[harmonic transition-state theory on RPBE//rev-vdW-DF2] surface reaction MoH2(ads) + H(ads) → MoH(ads) + H2(ads) on Mo/N-terminated β-Mo2N(001): log10 of the forward rate constant in s⁻¹ (200 °C, per site at unit coverages) = 3.2, log10 of the forward rate constant in s⁻¹ (300 °C, per site at unit coverages) = 5.0, log10 of the forward rate constant in s⁻¹ (400 °C, per site at unit coverages) = 6.3, log10 of the backward rate constant in s⁻¹ (300 °C, per site at unit coverages) = 12.8
[harmonic transition-state theory on r2SCAN+rVV10//rev-vdW-DF2] the reaction MoO2(acac)2* + O* → MoO2(acac)* + CH3C(O)2CHC(CH3)O* on Mo(321), acac: acetylacetonate (remark: the same calculation in rev-vdW-DF2 missed its lab check on barriers; the barrier may be far too high, as the path may not begin at the reactant's lowest pose; only an estimate, as no saddle converged): log10 of the forward rate constant in s⁻¹ (200 °C, per site at unit coverages) = -13.7, log10 of the forward rate constant in s⁻¹ (300 °C, per site at unit coverages) = -9.1, log10 of the forward rate constant in s⁻¹ (400 °C, per site at unit coverages) = -5.9, log10 of the backward rate constant in s⁻¹ (300 °C, per site at unit coverages) = -17.2
[harmonic transition-state theory on rev-vdW-DF2] the reaction C2H5* → CH3CH* + H* on Ir(211) (remark: this method missed its lab check on barriers): log10 of the forward rate constant in s⁻¹ (200 °C) = 12.6, log10 of the forward rate constant in s⁻¹ (300 °C) = 12.7, log10 of the forward rate constant in s⁻¹ (400 °C) = 12.7, log10 of the backward rate constant in s⁻¹ (300 °C, per site at unit coverages) = 7.2
[harmonic transition-state theory on r2SCAN+rVV10//rev-vdW-DF2] reaction Rh(C2H4)2(Cp)* → Rh(C2H4)2* + (Cp)* on Rh(111) (remark: the same calculation in rev-vdW-DF2 missed its lab check on barriers; the path may rise further; only an estimate, as no saddle converged; the slab's lower magnetic state isn't used): log10 of the forward rate constant in s⁻¹ (200 °C) = 7.2, log10 of the forward rate constant in s⁻¹ (300 °C) = 8.3, log10 of the forward rate constant in s⁻¹ (400 °C) = 9.0, log10 of the backward rate constant in s⁻¹ (300 °C, per site at unit coverages) = -10.5, log10 of the reaction probability per collision from the gas (300 °C) = 0.0
[harmonic transition-state theory on RPBE//rev-vdW-DF2] reaction Ru(chd)(CO)2* → Ru(chd)(CO)* + CO* on Ru(10-15), chd: 1,3-cyclohexadiene: log10 of the forward rate constant in s⁻¹ (200 °C) = 12.8, log10 of the forward rate constant in s⁻¹ (300 °C) = 12.7, log10 of the forward rate constant in s⁻¹ (400 °C) = 12.7, log10 of the backward rate constant in s⁻¹ (300 °C, per site at unit coverages) = 13.1
[harmonic transition-state theory on r2SCAN+rVV10//rev-vdW-DF2] elementary step Al(CH2CHCH2)I* → AlI* + CH2CHCH2* on IrAl(110) with mixed Al/Ir termination (remark: the same calculation in rev-vdW-DF2 missed its lab check on barriers): log10 of the forward rate constant in s⁻¹ (200 °C) = 9.3, log10 of the forward rate constant in s⁻¹ (300 °C) = 9.9, log10 of the forward rate constant in s⁻¹ (400 °C) = 10.3, log10 of the backward rate constant in s⁻¹ (300 °C, per site at unit coverages) = 5.8
[harmonic transition-state theory on rev-vdW-DF2] the reaction Al(CH3CH(CH2)CH3)2(N(CH3)2)* → Al(CH3CH(CH2)CH3)(N(CH3)2)* + CH3CH(CH2)CH3* on Al-terminated Al3Ta(110) (remark: this method missed its lab check on barriers; the saddle is mainly another motion than the bond's breaking): log10 of the forward rate constant in s⁻¹ (200 °C) = 11.5, log10 of the forward rate constant in s⁻¹ (300 °C) = 11.7, log10 of the forward rate constant in s⁻¹ (400 °C) = 11.8, log10 of the backward rate constant in s⁻¹ (300 °C, per site at unit coverages) = 9.6, log10 of the reaction probability per collision from the gas (300 °C) = 0.0
[harmonic transition-state theory on r2SCAN+rVV10//rev-vdW-DF2] loss of one H atom from adsorbed HCOOH to the Cu(111) surface, leaving COOH* and H* (remark: the same calculation in rev-vdW-DF2 missed its lab check on barriers): log10 of the forward rate constant in s⁻¹ (200 °C) = 2.7, log10 of the forward rate constant in s⁻¹ (300 °C) = 4.4, log10 of the forward rate constant in s⁻¹ (400 °C) = 5.6, log10 of the backward rate constant in s⁻¹ (300 °C, per site at unit coverages) = 5.9, log10 of the reaction probability per collision from the gas (300 °C) = -6.4